Crystal  Space group  Functional  Onset of direct absorption at 1 per μm [eV]  Calculated onset above band gap [eV]  Onset of direct absorption at 10 per μm [eV]  Direct absorption at 589 nm [per μm]  Efficiency of an ideal solar cell 0.5 μm thick by direct absorption [%]
Ba₃Mo₂O₆N₂  R-3m, no. 166  r²SCAN shifted to the HSE06 gap  4.54  0.20  4.64  0.00  0.0
KCaMnBr₅  C2/c, no. 15  r²SCAN+U+rVV10 shifted to the HSE06 gap  5.29  0.08  5.71  0.00  0.0
PbBrCl  Pnma  r²SCAN shifted to the HSE06 gap + spin-orbit coupling  3.88  0.23  3.91  0.00  0.1
ScNbSi₂O₈  I-4m2, no. 119  r²SCAN shifted to the HSE06 gap  4.74  0.25  5.02  0.00  0.0
C₁₈H₁₆Cl₂  P-1, no. 2  r²SCAN+rVV10 shifted to the HSE06 gap  4.16  0.12  4.16  0.00  0.0
α-Bi₂Ti₄O₁₁  -  r²SCAN shifted to the HSE06 gap  4.20  0.60  4.58  0.00  0.0
RbCaBiCl₆  P-31c, no. 163  r²SCAN+rVV10 shifted to the HSE06 gap  5.33  0.08  5.33  0.00  0.0
Cs₂HfI₅Cl  I4mm, no. 107  r²SCAN+rVV10 shifted to the HSE06 gap  3.20  0.22  3.47  0.00  3.1
ThPaN₃  Pnma, no. 62  r²SCAN shifted to the HSE06 gap  3.35  0.15  3.66  0.00  2.1
K₂ScSi₄O₁₀F  I4/m, no. 87  r²SCAN shifted to the HSE06 gap  7.31  0.75  7.75  0.00  0.0
MgGa₂Br₂Cl₆  P-3, no. 147  r²SCAN+rVV10 shifted to the HSE06 gap  4.89  0.30  6.08  0.00  0.0
Na₂ZrBr₆  P-31m, no. 162  r²SCAN+rVV10 shifted to the HSE06 gap  3.90  0.05  4.12  0.00  0.1
Cs₃TlTe₂O₈  P-3m1, no. 164  r²SCAN shifted to the HSE06 gap  4.38  0.48  4.42  0.00  0.0
KWO₂F₃  Imma, no. 74  r²SCAN shifted to the HSE06 gap  6.00  0.21  6.09  0.00  0.0
KCoMnCl₅  C2/c, no. 15  r²SCAN+U+rVV10 shifted to the HSE06 gap  4.28  0.06  5.65  0.00  0.0
TlMnSbCl₆  P312, no. 149  r²SCAN+U+rVV10 shifted to the HSE06 gap  3.95  0.14  4.07  0.00  0.0
CaFe₂O(BO₃)₂  R32, no. 155  r²SCAN+U shifted to the HSE06 gap  4.52  0.03  4.85  0.00  0.0
BaSrZr₂O₆  Cmmm, no. 65  r²SCAN shifted to the HSE06 gap  5.11  0.41  5.64  0.00  0.0
Pb₅(PO₄)₃Cl  P6₃/m, no. 176  r²SCAN shifted to the HSE06 gap  5.10  0.52  5.50  0.00  0.0
SrYGa₃O₇  Cmm2, no. 35  r²SCAN shifted to the HSE06 gap  5.01  0.03  5.77  0.00  0.0
Cs₃Sr₂UO₆  C2/m, no. 12  r²SCAN+U shifted to the HSE06 gap  3.93  0.99  5.46  0.00  1.2
BaZn₂V₂O₈  P-3, no. 147  r²SCAN shifted to the HSE06 gap  5.42  0.10  5.45  0.00  0.0
Bi₂MgHfO₆  P2₁/c, no. 14  r²SCAN shifted to the HSE06 gap  4.16  0.07  4.43  0.00  0.0
MnCmTeO6  C2/c  r²SCAN+U shifted to the HSE06 gap  3.17  0.17  4.03  0.00  2.1
Na3Li2AtO6  C2/m  r²SCAN shifted to the HSE06 gap  3.30  0.43  3.58  0.00  2.3
C4H4BrN2O3Rb  P21/c  r²SCAN+rVV10 shifted to the HSE06 gap  4.48  0.06  4.98  0.00  0.0
Li₄Y₃AsS₈  R-3m, no. 166  r²SCAN shifted to the HSE06 gap  3.15  0.52  3.21  0.00  2.5
K₃H₅P₄O₁₄  C2/c, no. 15  r²SCAN shifted to the HSE06 gap  8.06  0.70  9.25  0.00  0.0
PbCu₂(TeO₃)₂Cl₂  P2₁, no. 4  r²SCAN shifted to the HSE06 gap  3.42  0.09  3.47  0.00  1.6
Ba2La2CoW2O12  R-3m  r²SCAN+U shifted to the HSE06 gap  3.59  0.47  3.77  0.00  1.0
LiCdBO₃  P-1, no. 2  r²SCAN shifted to the HSE06 gap  5.08  0.82  5.86  0.00  0.0
(PCl₄)(Cl₃)  P-42₁m, no. 113  r²SCAN+rVV10 shifted to the HSE06 gap  3.92  0.05  4.00  0.00  0.1